DFT results

According to r2SCAN shifted to the HSE06 gap, ScB12H12 (space group C2/c) has a theoretical blueshift of the absorption onset from the bandgap of 0.02 eV, an E_onset (direct absorption, α = 10/μm) of 5.04 eV, a linear absorption coefficient (direct transitions, 589 nm) of 0.00 per μm and an ideal solar cell efficiency for a 0.5 μm thick absorber with direct absorption only of 11.0 %.